Computed values

## Ge3Si5C4 [Pm]
rSCAN results
calculated band gap: 0.00 eV

## BaZnAsF [P4/nmm, No. 129]
revPBE results
calculated band gap: 0.33 eV